## LiCuBr$_2$ (space group P-4m2), 2D slab, 1 layer thick
SevenNet-l3i5+D3(BJ) (machine-learned potential) results
cleavage energy: 0.34 J/m2

## Sb$_2$Te$_3$ (space group R-3m), 2D slab, 1 layer thick
PBE+D3 results
cleavage energy: 0.36 J/m2

## WSTe (space group R3m), sheet, 3 layers
DFT (LDA) results
cleavage energy: 0.54 J/m2

## CdI2-type SnSe$_2$, 2D slab, thickness of 5 layers
PBE+D3(BJ) results
cleavage energy: 0.37 J/m2

## TaMoO4 (space group Pm), sheet, 1 layer
rev-vdW-DF2 results
cleavage energy: 0.30 J/m2

## 4H-CdI$_2$ (space group P6$_3$mc), 2D slab, thickness of 3 layers
MACE-MPA-0+D3(BJ) (machine-learned potential) results
cleavage energy: 0.23 J/m2

## BiSbSe$_3$ (space group R3m), 2D slab, thickness of 2 layers
PBE+D3(BJ) results
cleavage energy: 0.42 J/m2

## γ-InSe (space group R3m), 2D slab, thickness of 3 layers
MACE-MPA-0+D3(BJ) (machine-learned potential) results
cleavage energy: 0.29 J/m2

## WSSe (space group P-3m1), 2D slab, thickness of 3 layers
PBE+D3(BJ) results
cleavage energy: 0.60 J/m2

## SnCuO$_2$ (space group P4mm), 2D slab, thickness of 2 layers
PBE+D3(BJ) results
cleavage energy: 0.39 J/m2

## Janus PtSSe (space group P3m1), sheet, 2 layers
PBE+D3(BJ) results
cleavage energy: 0.72 J/m2

## HfPt$_3$Se$_4$Te$_4$ (space group P3m1), 2D slab, thickness of 2 layers
r2SCAN+D3(BJ) results
cleavage energy: 0.47 J/m2